Simulation summary

monoclinic ZrO2 (P2_1/c), Se-for-O substitution, charge 0, on the O site with 3 Zr at 2.05 to 2.16 Å, atom: Zr with 6 O at 2.05 to 2.36 Å and 1 Se at 2.48 Å, 2.5 Å from the defect by r2SCAN ΔSCF (remark: such values missed their lab check, which had only other elements) => Zr 3d BE shift vs. pristine crystal -0.46 eV, initial-state contribution to the Zr 3d core-level shift relative to the perfect crystal -0.21 eV, screening contribution to the Zr 3d binding-energy shift with respect to the pristine crystal -0.25 eV
α-cristobalite SiO2(101) with 4.9 F per nm², etch step (*O)3SiF + ClF3(g) → (*O)2SiF2 + *OClF2 (ClF3 breaking the Si-O back bond), 1.63 nm² cell by r2SCAN+rVV10 (remark: not checked against measurements) => pre-reaction adsorption energy (negative = favorable) -0.37 eV
W (Im-3m), under uniaxial tension along [210], all other stress components relaxed by r²SCAN => relative change in volume ΔV/V0 under 1% tensile strain 0.5 %, relative change in volume ΔV/V0 under 2.5% tensile strain 1.1 %, relative change in volume ΔV/V0 under 5% tensile strain 2.3 %, relative change in volume ΔV/V0 under 7.5% tensile strain 3.4 %, relative change in volume ΔV/V0 under 10% tensile strain 4.4 %, relative change in volume ΔV/V0 under 12.5% tensile strain 5.2 %
Al(N(CH3)2)2Cl surface species on the (Al,Ni)-terminated NiAl(110) facet by r2SCAN+rVV10//rev-vdW-DF2 (remark: the same calculation in rev-vdW-DF2 missed its lab check on binding energies) => G_ads (harmonic), 10 Pa, 200 °C -1.29 eV, G_ads (harmonic), 10 Pa, 300 °C -0.97 eV, G_ads (harmonic), 10 Pa, 400 °C -0.65 eV
amorphous In-Ga-Zn oxide (In:Ga:Zn = 3:2:1), In atom (bonded to 5 O; to 6 O without the defect; 2.29 Å from the defect) at an O vacancy holding one H (charge -1; as H on metal; the missing O was bonded to 3 In and 1 Ga; nearest metals Ga at 1.6 Å, In at 1.7 Å, In at 2.3 Å, In at 2.5 Å and Ga at 3.7 Å) by HSE06 on r2SCAN geometries (remark: such values missed their lab check, which had only other elements; a learned potential made the glass; it may ionize in a larger cell; metals trap two of the electrons, and in HSE06 such forms are almost never as stable as charge +1) => ¹¹⁵In quadrupolar coupling constant C_Q -224 MHz
pristine Ru(0001), (1-ethyl-1,4-cyclohexadiene)(ethylbenzene)ruthenium adsorbed on a full inhibitor layer of ethanol (bound by EtOH → C2H5O* + ½ H2; 5.7 per nm²), less one molecule per cell,, lateral cell area: 1.57 nm² by transition-state theory on optB88-vdW//r2SCAN+rVV10 (remark: not checked against measurements; the inhibitors move aside, over an unknown barrier; with estimated vibrations) => log10 of the rate constant for non-dissociative desorption in s⁻¹ at 150 °C 10.1, log10 of the rate constant for non-dissociative desorption in s⁻¹ at 250 °C 11.8, log10 of the rate constant for non-dissociative desorption in s⁻¹ at 350 °C 13.0
a-Si:H with C_H = 10 at.% (simulation cell: H12Si108), reaction Si-Si + NH3 → Si-NH2 + H-Si of one molecule with one Si-Si bond, one scissile bond of 2.49 Å, chosen for a low-energy TS, Si under attack linked to 4 Si, leaving-group Si linked to 4 Si at 82°, 111° and 132° to the scissile bond by rev-vdW-DF2 on r2SCAN+rVV10 geometries (remark: not checked against measurements; a learned potential made the glass; some cells of the glass have a lower form) => energy of the molecular precursor state relative to the gas-phase molecule plus the empty glass 0.00 eV
polar orthorhombic (Pca21) ZrO2 with Ti on 6.25% of the cation sites, (001) film at +1% biaxial strain, one quasi-random Zr30Ti2O64 cell, uniform polarization reversal with oxygen crossing the cation planes, through Pbcm by LDA (remark: the same calculation in r2SCAN+rVV10 missed its lab check; real films switch at far lower fields) => intrinsic coercive field from the maximum slope of the switching path, forward 13.5 MV/cm, backward intrinsic coercive field (maximum-slope estimate from the switching path) 13.5 MV/cm
an isolated pair of neutral Mn and Ag atoms, lowest electronic state found, head-on collision, by centre-of-mass energy by scalar-relativistic PBE0 (remark: not checked against measurements) => closest-approach distance at 1000 eV 0.604 Å, closest-approach distance at 3000 eV 0.4255 Å
water-induced Sc–O bond scission in aqueous ScF2(H2O)-OSc(OH)2(H2O) (a molecular model of Sc2O3), hydrolysis in pure water, 3 additional explicit water molecules by B3LYP-D4/C-PCM (remark: this method missed its lab check; the metal has fewer neighbors than in many solids, so may react far more easily than its film; the metal may hold too few waters; ωB97M-V's barriers on metals are below measured ones; forms with a further bridge, which can be much lower, were left out) => Gibbs energy change at 25 °C on going from the structure at the foot of the ωB97M-V barrier to the one at its top 43.1 kJ/mol
phosphorus-doped oxide (PSG) with 1 P per 8 Si (Si32P4O74 cell), one CH4 molecule, at rest in the lowest-energy site of one cell, centered 3.07 Å from the nearest atom of the pristine glass, shortest contact H–O 2.73 Å by r2SCAN+rVV10 (remark: the glass is a bond-switching model) => q_Bader(molecule) 0.01 e, largest bond distance within the molecule 1.092 Å, max. glass-atom displacement 0.12 Å, ΔE_strain of the amorphous host 0.01 eV
gas-phase reaction AlH2(OtBu) → AlH2(OH) + Me2C=CH2 by ωB97M-V//PBE0-D3(BJ) (remark: not checked against measurements) => molar enthalpy of reaction, Δ_rH_m, at 298 K 57.6 kJ/mol, Gibbs free energy of reaction at 298 K and 1 bar 7 kJ/mol, Gibbs free energy of reaction at 500 K and 1 bar -28 kJ/mol, Gibbs free energy of reaction at 700 K and 1 bar -63 kJ/mol